DFT results

According to r2SCAN+rVV10, a substrate-free Hf0.5Zr0.5O2 film 5 cation layers thick, cut parallel to the (-111) plane of the monoclinic P21/c crystal (hafnium and zirconium occupying alternate planes, 4 HF added to each face of the 44 Å² cell) (remark: not checked against measurements; sensitive to the arrangement of H) has a mean cation–O bond length for 3-coordinate O on the higher-vacuum-level side of 2.07 Å, an average Bader charge of 3-fold cation-coordinated oxygen at the higher-vacuum-level surface of -1.28 e, a mean cation–O bond length for 4-coordinate O on the higher-vacuum-level side of 2.20 Å, an average Bader charge of 4-fold cation-coordinated oxygen at the higher-vacuum-level surface of -1.34 e, a mean bond distance of H2O attached to 1 cation on the side with the higher vacuum level of 2.33 Å and a ⟨q_Bader⟩ for H2O coordinated by 1 cation on the higher-E_vac surface of 0.05 e.

According to r2SCAN+rVV10, a free-standing (110) slab of cubic (Fm-3m) ZrO2 with 5 cation layers (bare surfaces, constrained to its original symmetry) (remark: not checked against measurements; keeps its phase only while its symmetry is held) has an average surface M–O_3c bond length of 2.17 Å and a mean Bader charge of 3-coordinate oxygen at the surface of -1.33 e.

According to r2SCAN+rVV10, a suspended 5-cation-layer-thick membrane cut parallel to the (110) plane of polar orthorhombic HfO2 (Pmn2_1) (planes indexed using lattice constants 3.4, 5.1, 3.8 Å, after adsorption of 4 H2O on each face of the 47 Å² cell) (remark: not checked against measurements) has an average surface M–O_3c bond length of 2.10 Å, a mean Bader charge of 3-coordinate oxygen at the surface of -1.31 e, an average surface M–O_4c bond length of 2.18 Å, a mean Bader charge of 4-coordinate oxygen at the surface of -1.33 e, a mean d(M–OH) for surface OH bonded to 1 cation of 2.15 Å and an average Bader charge of surface OH bonded to 1 cation of -0.70 e.